Simulation summary

compound	space group	system	method	remark	result	experimental value
Al2O3	R3m	(11-20) surface, 6.0 Å film	AM05	-	electron affinity χ 2.72 eV	Al2O3 (phase not stated): electron affinity 1.92 eV
silver	-	(0001) thin film, ≈7 Å thick, Ag → Au substitution at the outermost Ag sites	DFT-PBE	-	D(E) averaged from about 0.2 eV below to about 0.2 eV above E_F 0.292 states/eV per atom	-
CdHgSeTe	R3m, #160	-	DFT-PBEsol	-	calculated band gap 0.00 eV	-
RuMnP2(100) slab	Pmn2_1, #31	d_slab = 7.4 Å	DFT-PBEsol	doubtful	nearest-neighbor distance averaged over all atoms 2.240 Å; film thickness t from the outermost nuclear positions 6.041 Å; min. internuclear distance 2.134 Å	-